Calculated properties

| Formula | Space group | System | Functional | Remark | Result |
|---|---|---|---|---|---|
| glassy InGaZnO₄ | - | O atom (bonded to 1 In, 1 Ga and 1 Zn; 3.83 Å from the defect) at interstitial H (charge -1; as H on metal; nearest metals In at 1.9 Å, In at 2.0 Å, Ga at 3.2 Å, Ga at 3.3 Å and Ga at 3.4 Å) | HSE06 on r²SCAN geometries | such values missed their lab check; a learned potential made the glass; usually not the lowest form at this charge; includes a lasting rearrangement of the glass; the sign means little, as η is near 1 | C_Q(¹⁷O) -5.10 MHz |
| monoclinic ZrO₂ | P2₁/c | Fe replacing Zr (FeZr), charge +2, spin 3, about C1 symmetry, nucleus: O with 3 Zr at 2.15 to 2.24 Å, 2.94 Å from the atom with the most spin | DFT-HSE06 | - | oxygen-17 hyperfine interaction tensor eigenvalue closest to zero 11.9 MHz; ¹⁷O principal hyperfine coupling constant (middle by magnitude) 12.2 MHz; ¹⁷O A-tensor eigenvalue of largest magnitude -48.9 MHz; core contribution to the ¹⁷O Fermi contact term 17.2 MHz |